First-principles data

| Formula | Case | Method | Remark | Energy per atom relative to the bulk metal [eV] | Energy released per atom on forming the adsorbed cluster from free gas-phase atoms (positive if exothermic) [eV] | ΔE of fission into supported clusters of size 3 and 2 [eV] |
|---|---|---|---|---|---|---|
| Ir_5 supported on β-Si3N4 (10-10) with 4.5 NH2 per nm² and 4.5 NH per nm² | best structure from the search, no reaction with the substrate | r²SCAN+rVV10 | this method missed its lab check; may include a change of the surface itself; rests on an intact structure that is metastable against reacting with the surface | 2.92 | 4.66 | 3.91 |